Simulation summary

At the PET-OMat-S+D3(BJ) (machine-learned potential) level, In2Se2BrI in Cm, no. 8 (on the lattice of In2Te2BrI) shows a lowest optical phonon frequency at Γ (imaginary shown as negative) of 23.46 cm⁻¹.
According to GGA-PBEsol, Ga5AlP4Sb2 in Pmm2, no. 25 (-1.5% biaxial strain in the (001) plane) has a calculated band gap E_g of 0.28 eV.
According to GGA-PBEsol, Rb2Ga2SeTe3 in C2, no. 5 has a static dielectric constant κ of 11.5.
According to HSE06 hybrid DFT, SnPb3Ge2Si2 in C2, no. 5 has a calculated band gap E_g of 0.00 eV.
According to r2SCAN meta-GGA, Mg2CdHgS2Se2 in Pmm2, no. 25 has a longest center-to-vertex distance in the Mg coordination polyhedron of 2.564 angstrom.
At the HSE06 hybrid DFT level, BaNiAs in P-6m2, no. 187 shows a second-order elastic constant C13 of 30.56 GPa, a second-order elastic constant C33 of 116.6 GPa, a second-order elastic constant C44 of 29.07 GPa, a ν_VRH of 0.323, a v_L (polycrystal) of 3.996 km s⁻¹ and a transverse elastic wave velocity in the polycrystal of 2.043 km s⁻¹.
According to PET-OMat-S (machine-learned potential), TaNbMn in Imma, no. 74 has a heat of formation of -0.03 eV atom⁻¹.
According to HSE06 hybrid DFT, TiIr2Ga in Fm-3m, no. 225 (on the lattice of MnIr2Ga) has a calculated band gap E_g of 0.00 eV.
According to RPA@r2SCAN, MgZn2O3 in Immm, no. 71 has an E − E(Imm2) of 11.30 meV/atom.
At the HSE06 hybrid DFT level, ZnHg5Te6 in I222, no. 23 shows a density of states within about 0.4 eV of the Fermi energy of 0.040 states/eV per atom.
At the r2SCAN meta-GGA level, Ba3S2Te in P-3m1, no. 164 shows a harmonic mean of the directional hole effective masses of 0.685 mₑ.
According to MACE-MPA-0 (machine-learned potential), CaGe in Cmcm, no. 63 (-3% biaxial strain in the (001) plane) has a lowest optical phonon frequency at Γ (imaginary shown as negative) of 90.18 cm⁻¹.
According to GGA-PBEsol, Al4P2AsSb in Pmm2, no. 25 has a lattice parameter a of 4.026 angstrom, a length of lattice vector b of 8.061 angstrom, a cell length c of 5.683 angstrom, a calculated density of 3.301 g/cc and a mean distance to the closest neighbouring atom of 2.434 angstrom.
At the r2SCAN-L level, SnGe9 in Imm2 (remark: doubtful: it includes the strain energy of another functional's geometry) shows a heat of formation of 0.02 eV atom⁻¹.
At the GGA-PBEsol level, Zr2TaMo3 in P2/m, no. 10 shows a lowest optical phonon frequency at Γ (imaginary shown as negative) of 82.10 cm⁻¹, an electron-phonon coupling parameter of 0.872 and an electronic mean free path at T = 300 K of 3.487 nm.
According to r2SCAN+D3(BJ), Zr2Sn2PtS10 in P-3m1 (at 1 GPa) has a cell volume per atom of 21.3 Å³/atom.
According to PBEsol+D3, SrGaH5 in F-43m, no. 216 has a calculated minimum direct band gap of 2.684 eV.
At the HSE06 hybrid DFT level, TlYTe2 in R3m, no. 160 shows a cell volume per atom of 35.2 Å³/atom.
At the GGA-PBEsol level, PdInSb in P4/nmm, no. 129 (remark: doubtful) shows a free-carrier plasma energy in the c direction of 4.578 eV.
At the GGA-PBEsol level, Mg3Zn3SnO8 in C2/m, no. 12 (on the lattice of Mg3Zn3GeO8) shows a lowest optical phonon frequency at Γ (imaginary shown as negative) of 87.87 cm⁻¹, an average high-frequency dielectric constant of 4.048 and a directionally averaged long-wavelength refractive index of 2.012.
At the HSE06 hybrid DFT level, ZrNb4 in C2/m (on the lattice of TiNb4) shows a calculated band gap E_g of 0.00 eV.
At the HISS level, Mg5Ag in R32, no. 155 shows a density of states within about 0.2 eV of the Fermi energy of 0.234 states/eV per atom.
At the GGA-PBEsol level, Si10GeC in Cm shows a Vickers hardness (empirical model) of 9.396 GPa, a v_L (polycrystal) of 8.081 km s⁻¹, a transverse elastic wave velocity in the polycrystal of 4.751 km s⁻¹ and a θ_D^el of 594.4 K.
According to TASK, CaIn2Se4 in Fd-3m, no. 227 has a harmonic mean of the directional hole effective masses of 0.910 mₑ.